First-principles data

When CsHgInCl₆ (No. 149) is calculated with OFR2 (remark: doubtful), the hole effective mass (harmonic mean over directions) is 5.006 m_e.